{"compound": "La4Sb2Te", "space_group": "I-42d", "method": "r2SCAN+rVV10", "shear modulus [GPa]": 31, "Young's modulus [GPa]": 79}
{"compound": "AuPd2Fe", "space_group": "P4/mmm, #123", "method": "DFT (r2SCAN)", "shear modulus [GPa]": 66, "Young's modulus [GPa]": 177}
{"compound": "GaCdSbTe", "space_group": "R3m, #160", "method": "r2SCAN+rVV10", "shear modulus [GPa]": 23, "Young's modulus [GPa]": 59}
{"compound": "Pt3LuB", "space_group": "P4mm, #99", "method": "DFT (r2SCAN)", "shear modulus [GPa]": 57, "Young's modulus [GPa]": 156}
{"compound": "CaThAs2O8", "space_group": "I-4m2, #119", "method": "DFT (r2SCAN)", "shear modulus [GPa]": 46, "Young's modulus [GPa]": 124}
{"compound": "VCsOF3", "space_group": "Pbam, #55", "method": "r2SCAN+rVV10", "shear modulus [GPa]": 21, "Young's modulus [GPa]": 53}
{"compound": "Co4Si", "space_group": "P-1", "method": "DFT (r2SCAN)", "shear modulus [GPa]": 69, "Young's modulus [GPa]": 186}
{"compound": "CuZrSiAs", "space_group": "P4/nmm, #129", "method": "r2SCAN+rVV10", "shear modulus [GPa]": 85, "Young's modulus [GPa]": 212}